Computed values

HSE06 predicts that V_O + H near the interface of a-HfO2 on a-SiO2 (at a depth of 1.5 Å in amorphous SiO2 from interface 1) (remark: one site in one model; the defect moves or rebonds away from this site) has a net spin polarization N↑ − N↓ in charge state -1 of 0.00 μ_B, a length of the shortest bond formed by the H atom, with Si, charge state -1 of 1.473 Å and a q_IAO(H), charge state -1 of -0.13 e.
HSE06 gives V_O + F near the interface of a-HfO2 on a-Al2O3 (at a depth of 1.9 Å in amorphous HfO2 from interface 1) (remark: one site in one model) a net spin polarization N↑ − N↓ in charge state -1 of 0.00 μ_B, a length of the shortest bond formed by the F atom, with Hf, charge state -1 of 2.041 Å and a q_IAO(F), charge state -1 of -0.48 e.
HSE06 gives gallium vacancy near the heterointerface of pseudomorphic Al0.25Ga0.75N grown on GaN(0001) (3.5 Å from interface 2 into the Al0.25Ga0.75N facing the N-polar (000-1) face of GaN, bonded to 4 N) (remark: one site in one model) a net spin polarization N↑ − N↓ in charge state -2 of 1 μ_B, a nearest N–N spacing across the vacancy for q = -2 of 3.50 Å and a Hirshfeld spin moment of the N atom carrying the most spin, charge state -2 of 0.74 μ_B.
HSE06 gives interstitial H near the interface of nitrided SiO2 on Si(110) (within amorphous SiO2, 5.1 Å off interface 2, attached to 1 O in charge state q = +1, to 1 Si in charge state q = -1) (remark: one site in one model) a net spin polarization N↑ − N↓ in charge state 0 of 1 μ_B, a q_IAO(H), charge state 0 of 0.01 e and a Hirshfeld spin moment of the H atom carrying the most spin, charge state 0 of 0.84 μ_B.
HSE06 gives the F-decorated V_O near the interface of SiO2 on Si0.75Ge0.25(001) strained to match Si (z = 0.3 Å into Si0.75Ge0.25, with z = 0 at interface 1) (remark: one site in one model) a net spin polarization N↑ − N↓ in charge state 0 of 1 μ_B, a length of the shortest bond formed by the F atom, with Si, charge state 0 of 1.607 Å, a q_IAO(F), charge state 0 of -0.53 e and a Hirshfeld spin moment of the Si atom carrying the most spin, charge state 0 of 0.48 μ_B.
HSE06-D3(BJ) on r2SCAN+rVV10 geometries predicts that one B atom on free-standing monolayer h-BN with a 21.8° tilt boundary of pentagons and heptagons, with B-B bonds (from-below landing site, relaxed defect with distinguishable upper and lower sides) (remark: bonds of the sheet break open) has a total magnetization of 1 μ_B.
HSE06 gives interstitially incorporated H close to where the SiO2 film meets the 4H-SiC(11-20) substrate (within amorphous SiO2, 0.1 Å off interface 1, attached to 1 C in charge state q = +1, to 2 Si in charge state q = -1) (remark: one site in one model; its depth differs with its charge) a net spin polarization N↑ − N↓ in charge state -1 of 0.00 μ_B, a length of the shortest bond formed by the H atom, with Si, charge state -1 of 1.677 Å and a q_IAO(H), charge state -1 of -0.29 e.
HSE06 predicts that H interstitial near the Si(111) interface with Si3N4 (2.4 Å deep in the Si from interface 1, bonds to 1 Si at charge +1 vs. 1 Si at charge -1) (remark: one site in one model) has a net spin polarization N↑ − N↓ in charge state +1 of 0.00 μ_B, a length of the shortest bond formed by the H atom, with Si, charge state +1 of 1.517 Å and a q_IAO(H), charge state +1 of -0.12 e.